{"formula": "4H-carborundum", "case": "titanium interstitial (Ti_i), polytype 4H, defect charge +3, total spin 1/2, point group close to Cs", "xc": "DD-PBE0 on HSE06 geometries", "total spin population on the C atoms [electrons]": 0.25, "total spin population on the Si atoms [electrons]": 0.14, "total spin population on the Ti atoms [electrons]": 0.61}